{"compound": "LiPo₄Te₃", "space_group": "Pbam, #55", "system": "spin polarisation off", "method": "r2SCAN+rVV10", "V/N [Å^3/atom]": 33.4}
{"compound": "titanium indium carbide Ti₂InC", "space_group": "R-3m, #166", "method": "DFT-r2SCAN", "V/N [Å^3/atom]": 15.0}
{"compound": "YGeSbTe₄", "space_group": "Pnma, #62", "method": "DFT-r2SCAN", "V/N [Å^3/atom]": 34.1}
{"compound": "thallium titanium vanadium oxide TlTiVO₅", "space_group": "Pna2₁, #33", "method": "r2SCAN+U", "V/N [Å^3/atom]": 15.2}
{"compound": "chromium manganese aluminum silicide CrMn₅Al₂Si₁₀", "space_group": "P2, #3", "method": "DFT-r2SCAN", "V/N [Å^3/atom]": 11.7}
{"compound": "scandium tantalum oxide ScTa₃O₆", "space_group": "P-62m, #189", "method": "DFT-r2SCAN", "V/N [Å^3/atom]": 11.9}
{"compound": "thallous tungstate", "space_group": "Pnma, #62", "method": "DFT-r2SCAN", "V/N [Å^3/atom]": 20.4}
{"compound": "Ra₂SiO₄", "space_group": "C2/m, #12", "method": "DFT-r2SCAN", "V/N [Å^3/atom]": 17.5}